Calculated properties

the reaction CH3C(N)NCHO* + O* → CH3C(N)NCO* + OH* on Cu(111) by r2SCAN+rVV10//rev-vdW-DF2 (remark: the same calculation in rev-vdW-DF2 missed its lab check) => activation energy relative to the separately adsorbed reactants 1.44 eV